[r2SCAN] rhombohedral LAO, complex formed by a La vacancy and O-site N, most favourable atomic arrangement for each defect charge (remark: rough, as the host's stress is far from linear; the supercell may bias an open shell's anisotropy; not checked against measurements): lowest principal value of the elastic dipole (positive if it expands the crystal) (charge -3, Fermi level at the valence band top) = -1.3 eV, middle principal value of the elastic dipole (positive if it expands the crystal) (charge -3, Fermi level at the valence band top) = 3.9 eV, highest principal value of the elastic dipole (positive if it expands the crystal) (charge -3, Fermi level at the valence band top) = 7.2 eV
[HSE06] diamond-cubic germanium, complex formed by O at an interstitial site and an Al substitutional, most favourable atomic arrangement for each defect charge: lowest principal value of the elastic dipole (positive if it expands the crystal) (charge -1, Fermi level at the valence band top) = 4.0 eV, middle principal value of the elastic dipole (positive if it expands the crystal) (charge -1, Fermi level at the valence band top) = 4.1 eV, highest principal value of the elastic dipole (positive if it expands the crystal) (charge -1, Fermi level at the valence band top) = 14.0 eV
[DD-r2SCAN] monoclinic ZrO2 in P21/c, F on O's site next to Ge on Zr's site, in its lowest form at each charge (remark: not checked against measurements): lowest principal value of the elastic dipole (positive if it expands the crystal) (charge -1, Fermi level at the valence band top) = 5.6 eV, middle principal value of the elastic dipole (positive if it expands the crystal) (charge -1, Fermi level at the valence band top) = 10.8 eV, highest principal value of the elastic dipole (positive if it expands the crystal) (charge -1, Fermi level at the valence band top) = 13.3 eV
[r2SCAN] bixbyite In2O3 in Ia-3, Al on In's site next to Mo on In's site, in its lowest form at each charge (remark: the supercell may bias an open shell's anisotropy; not checked against measurements): lowest principal value of the elastic dipole (positive if it expands the crystal) (charge +1, Fermi level at the valence band top) = -18.0 eV, middle principal value of the elastic dipole (positive if it expands the crystal) (charge +1, Fermi level at the valence band top) = -15.7 eV, highest principal value of the elastic dipole (positive if it expands the crystal) (charge +1, Fermi level at the valence band top) = -14.7 eV
[r2SCAN] wurtzite gallium(III) nitride, complex formed by N-site S and Ga-site B, most favourable atomic arrangement for each defect charge (remark: not checked against measurements): lowest principal value of the elastic dipole (positive if it expands the crystal) (charge +1, Fermi level at the valence band top) = -3.4 eV, middle principal value of the elastic dipole (positive if it expands the crystal) (charge +1, Fermi level at the valence band top) = -1.3 eV, highest principal value of the elastic dipole (positive if it expands the crystal) (charge +1, Fermi level at the valence band top) = 5.8 eV
[DD-r2SCAN] hafnon (hafnium orthosilicate), complex formed by Hf-site Ti and Si-site Al, most favourable atomic arrangement for each defect charge (remark: not checked against measurements): lowest principal value of the elastic dipole (positive if it expands the crystal) (charge -1, Fermi level at the valence band top) = -5.5 eV, middle principal value of the elastic dipole (positive if it expands the crystal) (charge -1, Fermi level at the valence band top) = -5.0 eV, highest principal value of the elastic dipole (positive if it expands the crystal) (charge -1, Fermi level at the valence band top) = 5.2 eV
[HSE06] monoclinic hafnia, complex formed by Hf-site Sc and Hf-site Mg, most favourable atomic arrangement for each defect charge (remark: the pair may not be bound; not checked against measurements): lowest principal value of the elastic dipole (positive if it expands the crystal) (charge -3, Fermi level at the valence band top) = -1.8 eV, middle principal value of the elastic dipole (positive if it expands the crystal) (charge -3, Fermi level at the valence band top) = -1.3 eV, highest principal value of the elastic dipole (positive if it expands the crystal) (charge -3, Fermi level at the valence band top) = 12.2 eV
[r2SCAN] β-gallium(III) oxide, complex formed by Ga-site Fe and O-site C, most favourable atomic arrangement for each defect charge (remark: the supercell may bias an open shell's anisotropy; not checked against measurements): lowest principal value of the elastic dipole (positive if it expands the crystal) (charge -1, Fermi level at the valence band top) = 4.0 eV, middle principal value of the elastic dipole (positive if it expands the crystal) (charge -1, Fermi level at the valence band top) = 8.6 eV, highest principal value of the elastic dipole (positive if it expands the crystal) (charge -1, Fermi level at the valence band top) = 10.6 eV
[HSE06] alpha-Al2O3 in R-3c, La on Al's site next to Mg on Al's site, in its lowest form at each charge (remark: not checked against measurements): lowest principal value of the elastic dipole (positive if it expands the crystal) (charge -1, Fermi level at the valence band top) = 17.7 eV, middle principal value of the elastic dipole (positive if it expands the crystal) (charge -1, Fermi level at the valence band top) = 43.9 eV, highest principal value of the elastic dipole (positive if it expands the crystal) (charge -1, Fermi level at the valence band top) = 46.1 eV
[r2SCAN] wurtzite beryllia, complex formed by H at an interstitial site and Be-site Li, most favourable atomic arrangement for each defect charge (remark: not checked against measurements): lowest principal value of the elastic dipole (positive if it expands the crystal) (charge 0) = 7.4 eV, middle principal value of the elastic dipole (positive if it expands the crystal) (charge 0) = 10.8 eV, highest principal value of the elastic dipole (positive if it expands the crystal) (charge 0) = 10.8 eV
[r2SCAN] sinoite (disilicon dinitride oxide), complex formed by N-site C and N-site C, most favourable atomic arrangement for each defect charge (remark: the supercell may bias an open shell's anisotropy; not checked against measurements): lowest principal value of the elastic dipole (positive if it expands the crystal) (charge 0) = 4.7 eV, middle principal value of the elastic dipole (positive if it expands the crystal) (charge 0) = 6.6 eV, highest principal value of the elastic dipole (positive if it expands the crystal) (charge 0) = 12.1 eV
[r2SCAN] wurtzite aluminum nitride in P6₃mc, hexagonal, complex formed by Al-site Zn and Al-site Y, most favourable atomic arrangement for each defect charge (remark: not checked against measurements): lowest principal value of the elastic dipole (positive if it expands the crystal) (charge 0) = 13.7 eV, middle principal value of the elastic dipole (positive if it expands the crystal) (charge 0) = 23.4 eV, highest principal value of the elastic dipole (positive if it expands the crystal) (charge 0) = 24.1 eV